Computed values

r2SCAN+rVV10 predicts that GaGeTe (R$\bar{3}$m, No. 166) has a density of 5.38 g cm⁻³, an energy relative to the most stable decomposition products of -3 meV per atom and an atomization energy per atom of 3.47 eV/atom. In experiments on GaGeTe (R-3m), the density is 5.3 g/cm³ (rhombohedral, directly measured, below X-ray density).
r²SCAN predicts that Ca11Si4O19 (Cm) has a density of 2.97 g cm⁻³, an energy relative to the most stable decomposition products of 61 meV per atom and an atomization energy per atom of 6.06 eV/atom.
r²SCAN gives CoGeAs$_2$ (Cmce, No. 64) a density of 7.39 g cm⁻³, an energy relative to the most stable decomposition products of 321 meV per atom, an atomization energy per atom of 3.46 eV/atom and a density of states at the Fermi level of 0.44 per eV per atom.
r2SCAN+rVV10 predicts that La$_2$Pb$_5$S$_8$ (C2/m, No. 12) has a density of 6.31 g cm⁻³, an energy relative to the most stable decomposition products of 87 meV per atom and an atomization energy per atom of 4.44 eV/atom.
r²SCAN predicts that Cu$_5$Ir$_9$Ni$_4$Mg$_2$ (R3m, No. 160) has a density of 14.76 g cm⁻³, an atomization energy per atom of 5.24 eV/atom and a density of states at the Fermi level of 0.911 per eV per atom.
r²SCAN predicts that Ta2NbVC4 (Pmmn) has a density of 10.79 g cm⁻³, an energy relative to the most stable decomposition products of 60 meV per atom, an atomization energy per atom of 7.79 eV/atom and a density of states at the Fermi level of 0.20 per eV per atom.
r2SCAN+rVV10 predicts that Nb$_4$Li$_5$SbF$_{30}$ (P3, No. 143) has a density of 3.81 g cm⁻³, an energy relative to the most stable decomposition products of 43 meV per atom and an atomization energy per atom of 4.82 eV/atom.
vdW-DF-cx gives Bi$_2$Ti$_2$N (R$\bar{3}$m, No. 166) a density of 9.13 g cm⁻³, an energy relative to the most stable decomposition products of 54 meV per atom and a density of states at the Fermi level of 0.51 per eV per atom.
SCAN predicts that AgSbO$_3$ (Cmce, No. 64) has a density of 6.53 g cm⁻³.
r²SCAN gives LuMnB2 (Pnma) a density of 9.01 g cm⁻³, an energy relative to the most stable decomposition products of 49 meV per atom, an atomization energy per atom of 5.53 eV/atom and a density of states at the Fermi level of 0.17 per eV per atom.
r²SCAN gives IrHf$_2$LuGeAs (Pmmn, No. 59) a density of 12.19 g cm⁻³, an energy relative to the most stable decomposition products of 36 meV per atom, an atomization energy per atom of 6.29 eV/atom and a density of states at the Fermi level of 0.29 per eV per atom.
r²SCAN gives Ti$_5$ScN$_6$ (C2/m, No. 12) a density of 5.23 g cm⁻³, an energy relative to the most stable decomposition products of 9 meV per atom, an atomization energy per atom of 6.66 eV/atom and a density of states at the Fermi level of 0.36 per eV per atom.
r²SCAN gives MnNiAl2 (P4/mmm) a density of 5.48 g cm⁻³, an energy relative to the most stable decomposition products of 9 meV per atom, an atomization energy per atom of 4.26 eV/atom and a density of states at the Fermi level of 0.46 per eV per atom.
r2SCAN+rVV10 predicts that ordered Mg$_{0.5}$Cd$_{0.5}$Te (P$\bar{3}$m1, No. 164) has a density of 6.02 g cm⁻³, an energy relative to the most stable decomposition products of 95 meV per atom and an atomization energy per atom of 2.72 eV/atom.
r²SCAN predicts that NbRbS$_2$ (P6$_3$/mmc, No. 194) has a density of 4.74 g cm⁻³, an energy relative to the most stable decomposition products of 61 meV per atom and an atomization energy per atom of 4.61 eV/atom.
r2SCAN+rVV10 gives Nb$_{12}$TiSe$_{25}$ (R3m, No. 160) a density of 6.23 g cm⁻³, an energy relative to the most stable decomposition products of 10 meV per atom, an atomization energy per atom of 5.08 eV/atom and a density of states at the Fermi level of 0.22 per eV per atom.
r²SCAN predicts that Co$_2$FeV (P4/mmm, No. 123) has a density of 8.28 g cm⁻³, an energy relative to the most stable decomposition products of 147 meV per atom, an atomization energy per atom of 4.74 eV/atom and a density of states at the Fermi level of 0.75 per eV per atom.
r²SCAN gives Al$_3$MoZr$_2$ (Cmcm, No. 63) a density of 5.56 g cm⁻³, an energy relative to the most stable decomposition products of 20 meV per atom, an atomization energy per atom of 5.11 eV/atom and a density of states at the Fermi level of 0.62 per eV per atom.
r²SCAN predicts that Ta$_3$GaAg$_3$KO$_{12}$ (R$\bar{3}$m, No. 166) has a density of 7.05 g cm⁻³, an energy relative to the most stable decomposition products of 190 meV per atom, an atomization energy per atom of 5.47 eV/atom and a density of states at the Fermi level of 0.25 per eV per atom.
r2SCAN+rVV10 gives GaLaSb$_2$ (C222$_1$, No. 20) a density of 6.82 g cm⁻³, an energy relative to the most stable decomposition products of 35 meV per atom, an atomization energy per atom of 4.04 eV/atom and a density of states at the Fermi level of 0.22 per eV per atom.
r²SCAN gives NiNb$_{10}$Si$_5$ (I422, No. 97) a density of 7.31 g cm⁻³, an energy relative to the most stable decomposition products of 40 meV per atom, an atomization energy per atom of 6.38 eV/atom and a density of states at the Fermi level of 0.53 per eV per atom.
LDA gives Rh3SnGe2 (P6/mmm) a density of 9.57 g cm⁻³, an energy relative to the most stable decomposition products of 81 meV per atom and a density of states at the Fermi level of 0.29 per eV per atom.
r²SCAN predicts that Bi$_3$O$_4$Cl (I23, No. 197) has a density of 7.93 g cm⁻³, an energy relative to the most stable decomposition products of 51 meV per atom and an atomization energy per atom of 3.74 eV/atom.
r²SCAN gives Ta$_3$TiLiN$_5$ (C2/m, No. 12) a density of 11.11 g cm⁻³, an energy relative to the most stable decomposition products of 17 meV per atom, an atomization energy per atom of 6.88 eV/atom and a density of states at the Fermi level of 0.04 per eV per atom.
r²SCAN gives NiAcC$_2$ (P4$_1$, No. 76) a density of 8.63 g cm⁻³, an energy relative to the most stable decomposition products of 36 meV per atom, an atomization energy per atom of 6.05 eV/atom and a density of states at the Fermi level of 0.45 per eV per atom.
r2SCAN+rVV10 gives In$_2$KCsF$_6$ (Cm, No. 8) a density of 4.44 g cm⁻³, an energy relative to the most stable decomposition products of 54 meV per atom and an atomization energy per atom of 4.00 eV/atom.
r2SCAN+rVV10 gives Pb$_2$Sb$_3$O$_9$Br (P$\bar{3}$, No. 147) a density of 6.67 g cm⁻³, an energy relative to the most stable decomposition products of 27 meV per atom and an atomization energy per atom of 4.30 eV/atom.
r²SCAN predicts that SrMgTaN3 (Cmcm) has a density of 6.63 g cm⁻³, an energy relative to the most stable decomposition products of 15 meV per atom and an atomization energy per atom of 5.62 eV/atom.
r²SCAN predicts that Sn$_2$InRh$_2$ (P$\bar{3}$m1, No. 164) has a density of 9.57 g cm⁻³, an energy relative to the most stable decomposition products of 11 meV per atom, an atomization energy per atom of 4.42 eV/atom and a density of states at the Fermi level of 0.24 per eV per atom.
r2SCAN+rVV10 gives NbRbSe$_2$ (P6$_3$/mmc, No. 194) a density of 5.89 g cm⁻³, an energy relative to the most stable decomposition products of 59 meV per atom and an atomization energy per atom of 4.41 eV/atom.
r²SCAN predicts that LiGeO$_2$F (Pm, No. 6) has a density of 4.91 g cm⁻³, an energy relative to the most stable decomposition products of 46 meV per atom and an atomization energy per atom of 4.72 eV/atom.
r²SCAN gives Pt$_8$AsTe$_7$ (R3m, No. 160) a density of 11.28 g cm⁻³, an energy relative to the most stable decomposition products of 28 meV per atom, an atomization energy per atom of 4.37 eV/atom and a density of states at the Fermi level of 0.43 per eV per atom.